Simulation summary

| compound | space group | case | method | remark | result |
|---|---|---|---|---|---|
| Nb5Ga13 | Cmmm | r2SCAN structure, axes c < a < b | r2SCAN + Boltzmann transport with a constant relaxation time | this method missed its lab check on Hall coefficients for a constant mean free path; so anisotropic that a polycrystal's value can lie far from the mean | ordinary Hall coefficient R_0 at 295 K in a weak field parallel to a (negative for electron-like carriers) 3.00 ×10⁻¹⁰ m³/C; ordinary low-field Hall coefficient R_H for B ∥ b at 295 K (negative for electrons) 8.19 ×10⁻¹⁰ m³/C; ordinary part of the weak-field Hall coefficient at 295 K for H//c (R_H < 0 if electron-like) 5.01 ×10⁻¹⁰ m³/C; ordinary Hall coefficient R_0 in the weak-field limit at 295 K, averaged over directions (negative for electron-like carriers) 5.40 ×10⁻¹⁰ m³/C |
| reaction Al(C2H5)(acac)* → Al(acac)* + C2H5* on Al/Rh-terminated RhAl(110) | - | acac: acetylacetonate | RPBE//rev-vdW-DF2 | the top lies below the separated reactants or products | barrier height from the adsorbed reactant to the transition state -0.06 eV |